GFN1-xTB (tight binding) run on TiMoS2Se2 (space group P-6m2) (remark: doubtful: it relaxed to a cell whose proportions differ from the given one's by over 8%; without LO-TO splitting) finished: highest-frequency Γ mode without LO–TO splitting = 343 cm-1
DFT-PBEsol run on tetragonal InRu₂W (space group No. 123) finished: lowest zone-centre optic mode frequency (negative when imaginary) = 102.7 cm-1
HSE12 run on trigonal Zn₂SrBaSi₂ (space group No. 164) finished: K0 = 50 GPa
DFT (r2SCAN) run on rhombohedral IGZO (InGaZnO₄) (space group No. 160), under biaxial strain of -2% in the (112̄0) plane finished: cell volume per atom = 11.5 Å³/atom
DFT-PBEsol run on rhombohedral AlGa₄P₂Sb₃ (space group No. 160) finished: formation energy = -0.19 eV/atom
optB86b-vdW run on cubic AgPtZrMg (space group No. 216) finished: formation energy = -0.59 eV/atom
BLYP run on monoclinic Zn₃BeTe₃S (space group No. 8) finished: CBM effective mass = 0.16 m_0
DFT (r2SCAN) run on CdCN2 (space group R-3m), +0.75% uniaxial strain along [11-20] finished: static dielectric constant κ = 11.1
vdW-DF-cx run on monoclinic In₃SeS (space group No. 10) finished: electronic DOS in a window of about ±0.4 eV centered on the Fermi energy = 0.228 states/eV per atom
hybrid DFT (HSE06) run on trigonal Cu₃NaSSe (space group No. 156) finished: CBM effective mass = 0.37 m_0
PET-OMAD-S (machine-learned potential) run on Pd2Al (space group C2/m) (remark: without LO-TO splitting) finished: highest-frequency Γ mode without LO–TO splitting = 391 cm-1
DFT (r2SCAN) run on In3Al3Sb2As4 (space group P3m1), -1% biaxial strain in the (11-20) plane finished: strain energy Es = 2.126 meV/atom, half-trace of the in-plane stress tensor (compression negative) = -1.233 GPa
DFT-PBEsol run on tetragonal Ti₂ZrHfP₂ (space group No. 107) finished: calculated bandgap = 0.00 eV
DFT-PBEsol run on orthorhombic AlIn₃As₂Sb₂ (space group No. 35), uniaxial strain ∥ [010]: +1% finished: lowest zone-centre optic mode frequency (negative when imaginary) = 40.92 cm-1
DFT (r2SCAN) run on monoclinic La₆As₃P (space group No. 8) finished: smallest first-neighbour distance of phosphorus = 2.920 Å, maximum first-shell bond length around phosphorus = 3.049 Å
DFT-PBEsol run on tetragonal ZnZrSc₂ (space group No. 99) finished: calculated bandgap = 0.00 eV